Simulation summary

We ran AMSET in r2SCAN with spin-orbit coupling on AuO2Sr (C2/m) (temperature: 300, carriers: electrons, doping: 19) and found that its μe (AMSET, 300 K) is 21 cm2/V·s, its Seebeck coefficient calculated with AMSET at 300 K and an electron concentration of 10¹⁹ cm⁻³ is -291 uV/K and its peak n-type thermoelectric power factor S²σ at 300 K from AMSET is 10.8 μW/(cm K²).
We ran AMSET without the carriers' screening of phonons (r2SCAN's bands fitted to HSE06's, with spin-orbit coupling) on CaB2C6 (Fmm2) and found that its μe (AMSET, 300 K) is 335 cm2/V·s, its peak n-type thermoelectric power factor S²σ at 300 K from AMSET is 12.3 μW/(cm K²), its Seebeck coefficient calculated with AMSET at 300 K and an electron concentration of 10¹⁹ cm⁻³ is -212 uV/K, its ZT at optimal n-type doping (T = 300 K, assumed κL) is 0.29, its μe (AMSET, 300 K, second-best axis) is 452 cm2/V·s and its electron POP scattering rate at 300 K (undoped crystal) is 18.9 per ps.
When CuGaSe4Sn (I-4) is calculated with AMSET without the carriers' screening of phonons (r2SCAN's bands fitted to HSE06's, with spin-orbit coupling), the μe (AMSET, 300 K) is 463 cm2/V·s, the peak n-type thermoelectric power factor S²σ at 300 K from AMSET is 4.8 μW/(cm K²), the Seebeck coefficient calculated with AMSET at 300 K and an electron concentration of 10¹⁹ cm⁻³ is -115 uV/K, the ZT at optimal n-type doping (T = 300 K, assumed κL) is 0.13, the μe (AMSET, 300 K, second-best axis) is 491 cm2/V·s and the electron POP scattering rate at 300 K (undoped crystal) is 19.7 per ps.
When Al2GeN4Zn (Pmn2_1) (temperature: 300, bands: hse06, carriers: electrons, doping: 19) is calculated with AMSET without the carriers' screening of phonons (r2SCAN's bands fitted to HSE06's, with spin-orbit coupling), the μe (AMSET, 300 K) is 758 cm2/V·s, the μe (AMSET, 300 K, second-best axis) is 767 cm2/V·s, the fraction of electron scattering due to polar phonons in the pure crystal at 300 K is 74 %, the electron POP scattering rate at 300 K (undoped crystal) is 6.2 per ps, the electron drift mobility μ computed using AMSET at a carrier density of 10¹⁹ cm⁻³ and 300 K is 154 cm2/V·s and the electrical conductivity σ calculated with AMSET for 10¹⁹ cm⁻³ electron doping at 300 K is 248 S/cm.